crystal & space group & system & theory & remark & net spin on the atom (in its Voronoi cell) [electrons] \\
\hline
monoclinic ZrO2 & P21/c & Cl on O's site next to Ga on Zr's site, charge -1, spin 1/2, on the O site with 3 Zr at a mean 2.09 Å, about C1 symmetry, nucleus: Zr with 7 O at 2.05 to 2.30 Å, 3.29 Å from the atom with the most spin & PBEsol on HSE06 geometries & this charge is never the stable one & 0.048 \\